## MgY2Sc [P4/mmm]
HSE06 results
electronic density of states near the Fermi level (within about 0.2 eV): 0.967 states/eV per atom

## Zr2ZnAl, (100)-oriented film, t_film ≈ 11 Å, surface ∥ parent {110}_tet, Ga replacing the outermost Al
vdW-DF2 results
electronic density of states near the Fermi level (within about 0.2 eV): 0.991 states/eV per atom